First-principles data

VNi5Zn2 [I4/mmm] by r²SCAN -> ΔHf -0.2 eV atom⁻¹
Ru₂SnTe [Pmn2₁] by r2SCAN+rVV10 -> G 54 GPa, elastic modulus 145 GPa